Simulation summary

UPt₂In (space group I4/mmm), +3% biaxial strain in the (001) plane by r2SCAN meta-GGA -> magnetic moment per atom 0.0 μB per atom
Mg₂GdAg (space group I4/mmm) by HSEsol -> magnetic moment per atom 0.0 μB per atom
GdSiO (space group C2/m) by HSE06 hybrid DFT -> magnetic moment per atom 0.0 μB per atom
La₂YMn₄Sn₄ (space group Immm) by GGA-PBEsol (remark: not the ground state) -> magnetic moment per atom 1.3 μB per atom